[DFT-r2SCAN] single Ca impurity in carbon-doped silicon oxide (SiCOH) with 25% CH₂ bridging, q = 0, ensemble mean over amorphous models, lowest-energy site in each (remark: this method missed its lab check; the glass is a bond-switching model): distance from Ca to its nearest neighbor = 2.17 Å